A sheet of BN (P-6m2) (2 layers) was studied in rVV10 (remark: doubtful), where its electron affinity equals 1.42 eV. Experiment gives BN (cubic, F-43m) an electron affinity of -0.3 eV.

Within PBEsol+D3(BJ), a two-dimensional crystal of In$_{2}$SeS (P$\bar{3}$m1) (2L) is found to have an electron affinity of 4.63 eV.

The (10-10) surface of wurtzite ZnSe (P63mc) (13.8 Å film) was studied in PBEsol, where its electron affinity equals 4.05 eV. Measurements on ZnSe (F-43m) find an electron affinity of 4.09 eV (approximate value).

Within PBEsol, a two-dimensional crystal of GaInSeTe (remark: doubtful) is found to have an electron affinity of 4.49 eV.

the AlGa$_{2}$P$_{2}$As (11$\bar{2}$0) surface (P3m1) (5.9 Å thick film) was studied in HSE06@PBE, where its electron affinity equals 4.73 eV.

Within PBE+D3(BJ), the CaBa$_{2}$B$_{2}$O$_{6}$ (100) surface (C2/m) (12.6 Å thick film) is found to have an electron affinity of 1.05 eV.

A two-dimensional crystal of chromium(III) chloride (P3$_{2}$12) (2L) was studied in LDA, where its electron affinity equals 5.02 eV.

A two-dimensional crystal of bismuth telluroiodide (biaxial strain ε$_{∥}$ = +0.75%) was studied in PBE+D3(BJ) (remark: doubtful), where its electron affinity equals 4.27 eV.